WC run on MnBi [P63/mmc], (10-10) surface, 11.2 Å film finished: DOS within ~0.2 eV of E_F = 0.483 states/eV per atom, degree of spin polarisation around E_F = -7.42 %, highest spin moment of any atom = 3.766 μB
DFT-r2SCAN run on ordered W0.5Mo0.5Se2 [#12], two-dimensional (2D) nanosheet, 2-layer slab finished: ionization potential = 5.20 eV
DFT-PBEsol run on ordered Cd0.5Hg0.5S [#156], P replacing S (PS) (next to 1 Cd and 3 Hg), 1/18 substitution finished: unit-cell edge length a = 4.140 Å, c lattice constant = 6.766 Å, doped-site bond distance d_avg, averaged over the 4 nearest neighbours = 2.453 Å, ΔV_atom/V_atom = -0.175 %
DFT-PBE run on (10-10) NiAs-type CrTe surface, slab thickness = 3.5 Å finished: magnetization M = 1.99 Bohr magnetons per atom
MACE-MPA-0 (machine-learned potential) run on Ti6CN5 [P-1], O substituting for N (site 1 of 3), 1 in 10 finished: energy of substitution = -1.71 eV
DFT-PBEsol run on Fe-Co compound Fe4Co [#12], (100) slab, slab thickness = 5.7 Å finished: degree of spin polarisation around E_F = -60.20 %, highest spin moment of any atom = 2.811 μB
DFT-PBEsol run on Mo, substitutional Zn impurity (ZnMo), 1/32 substitution finished: unit-cell edge length a = 3.124 Å, doped-site bond distance d_avg, averaged over the 8 nearest neighbours = 2.741 Å, ΔV_atom/V_atom = -0.336 %
PET-MAD-S 1.6+D3(BJ) (machine-learned potential) run on indium gallium aluminum arsenide (InGaAlAs3) [#156], (11-20) slab, slab thickness = 8.3 Å finished: specific surface energy = 0.78 J/m²
DFT-PBE run on Ge6Si3C [#8] finished: calculated energy gap = 0.00 eV
PBEsol+D3(BJ) run on BiSbSe2Te [#10], two-dimensional (2D) nanosheet, 2-layer slab finished: electron affinity (EA) = 4.79 eV
rVV10 run on GeSb2Se2Te2 [Cm] finished: average layer-to-layer distance = 13.61 Å
DFT-PBE run on Ge5SiN8 [I-4], neutral Cu interstitial, 28-atom cell (remark: doubtful: the moment doesn't fit the electron count, so bands are partly filled on this k-mesh) finished: cell spin magnetic moment = 0.798 μB, highest spin moment of any atom = 0.099 μB